[r2SCAN+rVV10] ordered Sr0.2Ca0.8O [R-3m]: density = 3.81 g/cm³, energy above competing phases = 18 meV/atom, cohesive energy = 5.72 eV/atom
[r²SCAN] V3N2 [R-3c]: density = 6.18 g/cm³, energy above competing phases = 47 meV/atom, cohesive energy = 5.87 eV/atom, states at Fermi level = 0.70 per eV per atom
[r²SCAN] sodalite-type Sr4Al6O12Se: density = 3.22 g/cm³, energy above competing phases = 1 meV/atom, cohesive energy = 6.08 eV/atom
[r²SCAN] Ca3MgIn2 [Cmmm]: density = 3.57 g/cm³, energy above competing phases = 14 meV/atom, cohesive energy = 2.56 eV/atom, states at Fermi level = 0.53 per eV per atom
[r²SCAN] Ba3SnN [Imma]: density = 5.25 g/cm³, energy above competing phases = 63 meV/atom, cohesive energy = 3.50 eV/atom, states at Fermi level = 0.64 per eV per atom
[r2SCAN+rVV10] K2ZnO2 [Ibam]: density = 3.56 g/cm³, energy above competing phases = -20 meV/atom, cohesive energy = 3.36 eV/atom; vs experiment: density = 3.36 g/cm³ (single crystal, directly measured, not X-ray)
[r²SCAN] Sc3Ti2N4 [C2/m]: density = 4.45 g/cm³, energy above competing phases = 40 meV/atom, cohesive energy = 6.40 eV/atom, states at Fermi level = 0.33 per eV per atom
[r²SCAN] L10 PdCd: density = 10.74 g/cm³, energy above competing phases = -51 meV/atom, cohesive energy = 3.04 eV/atom, states at Fermi level = 0.24 per eV per atom
[r²SCAN] ZrZn11 [I4_1/amd]: density = 7.64 g/cm³, energy above competing phases = 45 meV/atom, cohesive energy = 1.94 eV/atom, states at Fermi level = 0.23 per eV per atom
[r2SCAN+U] LiNiSbO4 [Imma]: density = 5.33 g/cm³, energy above competing phases = 6 meV/atom
[r2SCAN+rVV10] Zn4Se3S [P-43m]: density = 5.09 g/cm³, energy above competing phases = 7 meV/atom, cohesive energy = 3.08 eV/atom
[r²SCAN] Ba2Au17 [R-3m]: density = 15.51 g/cm³, energy above competing phases = -2 meV/atom, cohesive energy = 3.56 eV/atom, states at Fermi level = 0.18 per eV per atom
[r²SCAN] K4MgBr6 [R-3c]: density = 3.04 g/cm³, energy above competing phases = 0 meV/atom, cohesive energy = 3.11 eV/atom
[r²SCAN] CoIn4 [P4/mmm]: density = 7.37 g/cm³, energy above competing phases = 65 meV/atom, cohesive energy = 2.81 eV/atom, states at Fermi level = 0.44 per eV per atom
[r²SCAN] α-Rh2As: density = 10.11 g/cm³, energy above competing phases = -116 meV/atom, cohesive energy = 5.11 eV/atom, states at Fermi level = 0.34 per eV per atom
[r2SCANh] ordered Mg2Ge0.0625Si0.9375 [Im-3m]: density = 2.08 g/cm³, energy above competing phases = 0 meV/atom
[B3LYP] CrSn15O32 [Fmmm]: density = 6.66 g/cm³, energy above competing phases = 16 meV/atom
[r²SCAN] Cu6GaO8 [Fm-3m]: density = 5.26 g/cm³, energy above competing phases = 68 meV/atom, cohesive energy = 4.16 eV/atom, states at Fermi level = 0.04 per eV per atom
[r²SCAN] NbAu3 [P4/mmm]: density = 16.23 g/cm³, energy above competing phases = 3 meV/atom, cohesive energy = 4.30 eV/atom, states at Fermi level = 0.53 per eV per atom
[r²SCAN] HoPdIn [P-62m]: density = 10.01 g/cm³, energy above competing phases = -37 meV/atom, states at Fermi level = 0.75 per eV per atom
[r²SCAN] LiAsO3 (lithium metaarsenate) [R3c]: density = 5.04 g/cm³, energy above competing phases = 148 meV/atom, cohesive energy = 4.14 eV/atom; vs experiment: LiAsO3 (C2/c): density = 3.66 g/cm³ (single crystal, pycnometry)
[r²SCAN] BaGaF5 [P2_12_12_1]: density = 5.14 g/cm³, energy above competing phases = -77 meV/atom, cohesive energy = 4.85 eV/atom
[r²SCAN] Sc2In4O9 [P-3c1]: density = 6.18 g/cm³, energy above competing phases = 41 meV/atom, cohesive energy = 5.34 eV/atom
[HSE06] CuAu2SbS4 [I-42m]: density = 6.60 g/cm³, energy above competing phases = 171 meV/atom
[r²SCAN] CrCu47Sn16 [Cm]: density = 9.08 g/cm³, energy above competing phases = 35 meV/atom, cohesive energy = 3.69 eV/atom, states at Fermi level = 0.26 per eV per atom
[r²SCAN] rock salt hafnium monocarbide [Fm-3m], nonmagnetic calculation: density = 12.66 g/cm³, cohesive energy = 8.07 eV/atom, states at Fermi level = 0.115 per eV per atom; vs experiment: HfC (B1, Fm-3m): cohesive energy = 1510 kJ/mol; HfC (cubic, Fm-3m): density = 12.3 g/cm³ (293 K)
[r2SCAN+rVV10] AgBiOS [P4/nmm]: density = 8.63 g/cm³, energy above competing phases = 8 meV/atom, cohesive energy = 3.66 eV/atom
[r²SCAN] ErNi4In [F-43m]: density = 10.24 g/cm³, energy above competing phases = -38 meV/atom, states at Fermi level = 0.73 per eV per atom
[r²SCAN] Fe6GaAl5 [C2/m]: density = 5.87 g/cm³, energy above competing phases = 64 meV/atom, cohesive energy = 4.23 eV/atom, states at Fermi level = 0.46 per eV per atom
[r2SCAN+rVV10] Li2CaSiO4 (lithium calcium orthosilicate) [Pmn2_1]: density = 2.87 g/cm³, energy above competing phases = 14 meV/atom, cohesive energy = 5.64 eV/atom
[r²SCAN] Sc4In2O9 [P-3c1]: density = 5.08 g/cm³, energy above competing phases = 45 meV/atom, cohesive energy = 6.24 eV/atom
[r2SCAN+U] NiGe(BO3)2 [R-3]: density = 4.82 g/cm³, energy above competing phases = -12 meV/atom